Calculated properties

Task: estimate the r²SCAN result for the (0001) surface of Au2ZnGa2 in P-3m1, #164 (remark: on (0001), next to Au and Ga).
Answer: energy barrier for dissociating gaseous H2 on the surface (r²SCAN) 0.945 eV, DFT-r2SCAN transition-state energy for bond cleavage in H2 0.94 eV and final-state energy for H2 dissociation onto adjacent sites (r2SCAN) 0.58 eV

Task: estimate the r²SCAN result for AgGe32Si31 in P-43m, #215.
Answer: calculated bandgap 0.00 eV

Q: What does RPBE give for the (001) surface of LiCoN in Pmma, #51?
A: The energy of hydrogen adsorption with the revised Perdew–Burke–Ernzerhof (RPBE) functional is -0.48 eV.

Q: What does r²SCAN give for PrPt3Cu2 in P6/mmm?
A: The bulk modulus B0 is 171 GPa.